Computed values

We ran MACE-MPA-0 (machine-learned potential) on PdPbI6 [R-3m, No. 166] (remark: doubtful: it includes the strain energy of another functional's geometry) and found that its ΔHf is -0.47 eV/atom.
When Ir2Ni4Ga2C [P4/mmm, No. 123] is calculated with r2SCAN, the ΔHf is -0.20 eV/atom.
We ran r2SCAN on SrCu [P63/mmc] and found that its ΔHf is -0.08 eV/atom.
When KZr2PbO6 [C2/c, No. 15] is calculated with mBEEF (remark: doubtful: it includes the strain energy of another functional's geometry), the ΔHf is -2.70 eV/atom.
When Hf3CrAl2C2 [P3m1, No. 156] is calculated with r2SCAN (remark: doubtful: a missing or small moment may come from starting with too little spin, or none), the ΔHf is -0.55 eV/atom.
We ran PBEsol on Ru3GaGe2 [P6_3/mmc, No. 194] and found that its ΔHf is 0.02 eV/atom.
When Ti2PdCuGa4 [Amm2, No. 38] is calculated with r2SCAN, the ΔHf is -0.42 eV/atom.
When CaIrIn [Pnma, No. 62] is calculated with r2SCAN, the ΔHf is -0.53 eV/atom.